When Zr on Al's site next to interstitial N in wurtzite AlN in P63mc (charge -1, spin 1/2, about C1 symmetry, nucleus: N with 3 Al at 1.76 to 2.00 Å and 1 Zr at 2.05 Å, part of the defect, 2.06 Å from the atom with the most spin) is calculated with HSE06 hybrid DFT (remark: this charge is never the stable one), the p contribution to the site's PAW-sphere spin magnetisation is 0.298 electrons.

We ran HSE06 hybrid DFT on the Si–Zr complex (Si_Hf–Zr_Hf) in baddeleyite-type hafnium oxide (charge +1, spin 1/2, about C1 symmetry, nucleus: O with 1 Si at 1.78 Å, 1 Hf at 2.39 Å and 1 Zr at 2.52 Å, 2.18 Å from the atom with the most spin) and found that its p contribution to the site's PAW-sphere spin magnetisation is 0.387 electrons.

When F on O's site next to Hf on Al's site in θ-Al2O3 in C2/m (charge -1, spin 1/2, on the O site with 3 Al at a mean 1.83 Å and the Al site with 6 O at a mean 1.93 Å, about C1 symmetry, nucleus: O with 3 Al at 1.74 to 1.87 Å, 3.46 Å from the atom with the most spin) is calculated with HSE06 hybrid DFT, the p contribution to the site's PAW-sphere spin magnetisation is 0.010 electrons.

When a Ge atom occupying a Mg lattice site (Ge_Mg) in rock-salt magnesium oxide (charge +1, spin 1/2, about Oh symmetry, nucleus: O with 1 Ge at 2.08 Å and 5 Mg at 2.13 to 2.15 Å, 2.08 Å from the atom with the most spin, mean of 6 alike) is calculated with HSE06 hybrid DFT (remark: this charge is never the stable one), the p contribution to the site's PAW-sphere spin magnetisation is 0.072 electrons.

We ran HSE06 hybrid DFT on the O–O complex (O_N–O_N) in h-boron nitride in #194 (at the measured lattice, charge +1, spin 1/2, about Cs symmetry, nucleus: N with 3 B at 1.44 to 1.46 Å, 1.46 Å from the atom with the most spin) and found that its p contribution to the site's PAW-sphere spin magnetisation is 0.012 electrons.

When a missing O atom (V_O) in monoclinic InGaZnO₄ (IGZO) in #10 (Ga and Zn ordered in rows, charge +1, spin 1/2, on the O site with 3 In and 1 Zn at a mean 2.12 Å, about Cs symmetry, nucleus: O with 2 Ga at 1.90 Å and 1 Zn at 1.94 Å, 3.21 Å from the atom with the most spin) is calculated with HSE06 hybrid DFT (remark: this charge is never the stable one), the p contribution to the site's PAW-sphere spin magnetisation is 0.015 electrons.

When an Al atom occupying an Y lattice site (Al_Y) in bixbyite yttrium oxide (charge -1, spin 1/2, on the Y site with 6 O at a mean 2.28 Å, about C1 symmetry, nucleus: O with 4 Y at 2.22 to 2.31 Å, 4.2 Å from the atom with the most spin) is calculated with HSE06 hybrid DFT, the p contribution to the site's PAW-sphere spin magnetisation is 0.013 electrons.

When a Co atom occupying a Ti lattice site (Co_Ti) in anatase titanium dioxide (charge -1, spin 2, about Cs symmetry, nucleus: O with 2 Ti at 1.92 to 1.93 Å and 1 Co at 1.96 Å, 1.96 Å from the atom with the most spin) is calculated with HSE06 hybrid DFT, the p contribution to the site's PAW-sphere spin magnetisation is 0.141 electrons.

When a Mn atom occupying a Zr lattice site (Mn_Zr) in monoclinic zirconia in #14 (charge 0, spin 3/2, about C1 symmetry, nucleus: O with 1 Mn at 2.03 Å and 3 Zr at 2.18 to 2.29 Å, 2.03 Å from the atom with the most spin) is calculated with HSE06 hybrid DFT, the p contribution to the site's PAW-sphere spin magnetisation is -0.027 electrons.

When a Sc atom occupying a Hf lattice site (Sc_Hf) in HfZrO₄ (HZO) in #7 (polar orthorhombic phase, Hf and Zr in alternate (001) planes, charge +1, spin 1, about C1 symmetry, nucleus: O with 2 Zr at 2.03 to 2.26 Å and 1 Hf at 2.12 Å, 2.57 Å from the atom with the most spin) is calculated with HSE06 hybrid DFT (remark: a lower, rearranged state exists), the p contribution to the site's PAW-sphere spin magnetisation is 0.083 electrons.

When a Fe atom occupying a Hf lattice site (Fe_Hf) in hafnon (hafnium silicate) (charge +1, spin 7/2, about C1 symmetry, nucleus: O with 1 Si at 1.63 Å, 1 Fe at 2.03 Å and 1 Hf at 2.13 Å, 2.03 Å from the atom with the most spin) is calculated with HSE06 hybrid DFT, the p contribution to the site's PAW-sphere spin magnetisation is 0.105 electrons.

We ran HSE06 hybrid DFT on Fe on Ga's site next to interstitial Li in beta-Ga2O3 in C2/m (charge +1, spin 5/2, on the Ga site with 6 O at a mean 2.00 Å, about C1 symmetry, nucleus: O with 2 Ga at 1.84 Å and 1 Fe at 1.95 Å, 1.95 Å from the atom with the most spin) and found that its p contribution to the site's PAW-sphere spin magnetisation is 0.087 electrons.

When the Mn–H complex (Mn_Ga–Hᵢ) in wurtzite gallium nitride in #186 (charge 0, spin 5/2, about C3v symmetry, nucleus: N with 1 H at 1.01 Å and 3 Ga at 1.95 Å, 2.92 Å from the atom with the most spin) is calculated with HSE06 hybrid DFT, the p contribution to the site's PAW-sphere spin magnetisation is 0.037 electrons.

When a Ni atom occupying a La lattice site (Ni_La) in A-type lanthanum oxide (charge +1, spin 2, about Cs symmetry, nucleus: O with 5 La at 2.67 to 2.81 Å and 4 O at 2.96 to 3.03 Å, 3.34 Å from the atom with the most spin) is calculated with HSE06 hybrid DFT (remark: a lower, rearranged state exists), the p contribution to the site's PAW-sphere spin magnetisation is 0.687 electrons.

When the Cu–Li complex (Cu_Zn–Li_Zn) in wurtzite zinc oxide in #186 (charge 0, spin 1, about Cs symmetry, nucleus: O with 1 Cu at 1.85 Å, 2 Zn at 1.97 Å and 1 Li at 2.17 Å, 1.85 Å from the atom with the most spin) is calculated with HSE06 hybrid DFT, the p contribution to the site's PAW-sphere spin magnetisation is 0.271 electrons.

We ran HSE06 hybrid DFT on the O–Si complex (O_N–Si_N) in β-silicon nitride (charge -1, spin 1/2, on the N site with 3 Si at a mean 1.74 Å and the N site with 3 Si at a mean 1.74 Å, about C1 symmetry, nucleus: N with 3 Si at 1.72 to 1.78 Å, 1.78 Å from the atom with the most spin) and found that its p contribution to the site's PAW-sphere spin magnetisation is 0.020 electrons.